First-principles data

AM05 predicts that Ca substituting for Mg in MgRhSb (space group F-43m) (1 in 8) has a density of states within about 0.4 eV of the Fermi level of 0.606 states/eV per atom.